DFT results

1. orthorhombic OsPAs in Pmn2_1: DFT (PBE) lowest optical phonon at the zone centre (negative if imaginary) 135.7 cm⁻¹
2. trigonal PbSi5Ge6 in P3m1: PET-MAD-S 1.6 (machine-learned potential) lowest optical phonon at the zone centre (negative if imaginary) 29.10 cm⁻¹